formula & space group & case & functional & result & experimental value \\
\hline
ZrCuSi & Pnma, no. 62 & - & r²SCAN & G 92 GPa; elastic modulus 231 GPa & - \\
MgBeTe$_{2}$ & I$\bar{4}$2d, no. 122 & - & r²SCAN & lowest energy change on exchanging the positions of two dissimilar atoms 0.34 eV & - \\
LaCo$_{2}$Ge$_{2}$ & I4/mmm, no. 139 & - & r²SCAN & volume per atom 17.4 Å3/atom & - \\
(100)-oriented TiMo$_{7}$ surface & P4/mmm, no. 123 & - & the study of adsorption in HSE06+D4 (starting from r2SCAN's structures) & ΔE$_{ads}$ of H (HSE06-D4) -1.19 eV & - \\
HgZn$_{2}$S$_{3}$ & Cc, no. 9 & - & the study of doping limits (r2SCAN+rVV10, against HSE06's band edges) & E$_{C}$ − E$_{F}$ at the n-type doping limit 0.13 eV; E$_{pin}$(p-type) − E$_{VBM}$ -0.12 eV & - \\
DyNi2Si2 & I4/mmm & - & r²SCAN & theoretical density 7.59 g/cm^3; ΔE vs. competing phases -59 meV per atom; density of states at the Fermi level 0.60 per eV per atom & - \\
(010)-oriented Sc$_{12}$MgCo$_{5}$ surface & Immm, no. 71 & - & r²SCAN & ΔE_H* (r2SCAN) -1.08 eV; ΔE_CH$_{3}$* (r2SCAN) -0.41 eV; ΔE(H*) − ΔE(CH$_{3}$*) computed with r2SCAN -0.67 eV & - \\
ordered Mg$_{0.8}$Cd$_{0.2}$Se & Cmc2$_{1}$, no. 36 & - & r2SCAN+rVV10 & net spin moment 0.00 μB per atom & - \\
germanium monoxide & P2$_{1}$2$_{1}$2$_{1}$, no. 19 & - & HSE & calculated band gap 1.47 eV & - \\
(0001)-oriented TiWNi$_{6}$ surface & P$\bar{6}$m2, no. 187 & - & RPBE & ΔE_H (RPBE) -0.61 eV; RPBE-calculated adsorption energy E$_{ads}$ for OH -0.93 eV; ΔE(*H) − ΔE(*OH) (GGA-RPBE) 0.32 eV & - \\
Hg3Cd8RuSe12 & P1 & - & r2SCAN+rVV10 & volume per atom 27.9 Å3/atom & - \\
Lu6WO12 & R-3 & V on Lu's site & the study of a defect in HSE06 (with r2SCAN's lattice and size correction) & donor level below the CBM (HSE06) 1.79 eV; HSE06 defect acceptor level above the VBM 3.59 eV; ionisation energy of the defect's deepest level with respect to the nearer band edge (HSE06) 1.79 eV & - \\
Na$_{2}$Se$_{2}$O$_{7}$ & P$\bar{1}$, no. 2 & - & r²SCAN & enthalpy of formation -1.16 eV atom⁻¹ & Na2Se2O7 (phase not stated): formation enthalpy -1322 kJ/mol (single crystal, 298.15 K, calorimetry) \\
LuBi7Zn16V8O48 & P1 & - & HSEsol & volume per atom 12.6 Å3/atom & - \\
c-indium oxide & - & - & derived from the study of a defect (r2SCAN, against HSE06's band edges), and from the study of self-trapping (r2SCAN, with the carrier's self-interaction removed) & reaction energy for replacement of a hole by a proton -1.46 eV & - \\
Bi$_{2}$Si$_{2}$O$_{7}$ & C2/m, no. 12 & - & DD-r2SCANH with spin-orbit coupling & calculated band gap 3.95 eV & - \\